Calculations on stannite Cu2CdSiTe4 (space group I-42m) (+3% biaxial strain in the (110) plane, other dimensions held) with r²SCAN yield an average nearest-neighbour interatomic distance of 2.637 angstrom, a shortest Cu–X distance (X in the first shell) of 2.622 angstrom and a maximum first-shell bond length around copper of 2.641 angstrom. Calculations on Mg$_{6}$Al$_{2}$N (space group Fm-3m) (using the Mg$_{6}$In$_{2}$N cell parameters) with r²SCAN yield an average nearest-neighbour interatomic distance of 2.370 angstrom and a ⟨d$_{NN}$⟩ (Al site, 12-fold coordination) of 3.124 angstrom. Calculations on Ge$_{3}$C (space group R3m) (-2.25% uniaxial deformation along [11-20], cell otherwise fixed) with r²SCAN yield an average nearest-neighbour interatomic distance of 2.108 angstrom, a shortest C–X distance (X in the first shell) of 1.988 angstrom and a maximum first-shell bond length around carbon of 2.179 angstrom. With r²SCAN, we obtain for Y2CN2O2 (space group P-3m1) (+4.5% shear strain between [11-20] and [1-100]) an average nearest-neighbour interatomic distance of 1.790 angstrom, a shortest Y–X distance (X in the first shell) of 2.212 angstrom and a maximum first-shell bond length around yttrium of 2.624 angstrom. With GGA-PBEsol, we obtain for BaYSb (space group P4/nmm) (on the lattice of BaCaSb) an average nearest-neighbour interatomic distance of 3.331 angstrom and a ⟨d$_{NN}$⟩ (Y site, 8-fold coordination) of 3.326 angstrom. With r²SCAN, we obtain for Ge$_{2}$Si (space group I-4m2) (+3% shear, axes [001] and [110]) an average nearest-neighbour interatomic distance of 2.399 angstrom, a shortest Si–X distance (X in the first shell) of 2.392 angstrom and a maximum first-shell bond length around silicon of 2.421 angstrom. With r²SCAN, we obtain for CdSiN$_{2}$ (space group R-3m) (using the CdCN$_{2}$ cell parameters) an average nearest-neighbour interatomic distance of 1.726 angstrom and a ⟨d$_{NN}$⟩ (Si site, 2-fold coordination) of 1.557 angstrom. With r2SCAN+D3(BJ), we obtain for Hf$_{2}$SnS$_{3}$Se$_{3}$ (space group P3m1) (ε$_{biax}$ = +3% in the (0001) plane, all other strains zero) an average nearest-neighbour interatomic distance of 2.636 angstrom, a shortest S–X distance (X in the first shell) of 2.570 angstrom and a maximum first-shell bond length around sulfur of 2.614 angstrom. Calculations on Cd6HfO8 (space group Fm-3m) (on the lattice of Ca6HfO8) with r²SCAN yield an average nearest-neighbour interatomic distance of 2.254 angstrom and a ⟨d$_{NN}$⟩ (Cd site, 6-fold coordination) of 2.393 angstrom. With r²SCAN, we obtain for anatase titanium dioxide (+3% shear, axes [001] and [100]) an average nearest-neighbour interatomic distance of 1.931 angstrom, a shortest Ti–X distance (X in the first shell) of 1.929 angstrom and a maximum first-shell bond length around titanium of 1.988 angstrom. With r²SCAN, we obtain for Ti$_{2}$Ge (space group I4/mcm) (using the Hf$_{2}$Ge cell parameters) an average nearest-neighbour interatomic distance of 2.768 angstrom and a ⟨d$_{NN}$⟩ (Ti site, 15-fold coordination) of 3.204 angstrom. Calculations on W$_{3}$NbC$_{2}$N$_{2}$ (space group Pmm2) (using the Ta$_{3}$NbC$_{2}$N$_{2}$ cell parameters) with r²SCAN yield an average nearest-neighbour interatomic distance of 2.221 angstrom and a ⟨d$_{NN}$⟩ (W site, 6-fold coordination) of 2.232 angstrom. With r2SCAN+D3(BJ), we obtain for V2Te (space group P4/nmm) (on the lattice of Ta2Te) an average nearest-neighbour interatomic distance of 2.462 angstrom and a first-shell ⟨d⟩ at the V site of 2.921 angstrom. Calculations on ScZrZn (space group P4/nmm) (using the ScZrAl cell parameters) with r²SCAN yield an average nearest-neighbour interatomic distance of 2.966 angstrom and a ⟨d$_{NN}$⟩ (Zn site, 12-fold coordination) of 3.025 angstrom. With r²SCAN, we obtain for Zr$_{3}$Cu$_{4}$Si$_{2}$ (space group P-62m) (using the Zr$_{3}$Cu$_{4}$Ge$_{2}$ cell parameters) an average nearest-neighbour interatomic distance of 2.525 angstrom and a ⟨d$_{NN}$⟩ (Si site, 9-fold coordination) of 2.677 angstrom. With r²SCAN, we obtain for tetragonal rutile tin dioxide (ε$_{biax}$ = +1.5% in the (100) plane, all other strains zero) an average nearest-neighbour interatomic distance of 2.083 angstrom, a shortest O–X distance (X in the first shell) of 2.083 angstrom and a maximum first-shell bond length around oxygen of 2.091 angstrom.